Simulation summary

Within r²SCAN ΔSCF on r²SCAN+rVV10 geometries, a surface Co atom (bonded to 9 Co, and to Cl and Hf of the adsorbate; 0.1 Å above the adsorbate-free surface's top heavy atom) beside the adsorbed product of the step HfCl4 → HfCl3* + Cl* on bare Co(0001) slab (adsorbed at a surface density of 1.19 × 10¹⁴ per cm²) (remark: its lab check passed, but had no case like this; the product may have lower forms; about the mean of a spin-split line) is found to have a Co 2p3/2 core-level shift with respect to the substrate line of -0.10 eV, a Co 2p3/2 initial-state shift vs. the substrate line of -0.14 eV and a final-state contribution to the Co 2p3/2 core-level shift relative to the substrate peak of 0.04 eV.
Within PBEsol ΔSCF on r²SCAN+rVV10 geometries, a surface Co atom (bonded to 7 Si, and to C of the adsorbate; 0.3 Å below the adsorbate-free surface's top heavy atom) beside intact adsorbed W(CO)6 on bare CoSi2(111), ending in a Si-Co-Si trilayer (coverage 0.91 per nm²) (remark: its lab check passed, but had no case like this; partly dissociated, with a bond stretched by over 18%; at best metastable, as a reacted form is lower) is found to have a Co 2p3/2 core-level shift with respect to the substrate line of 0.49 eV.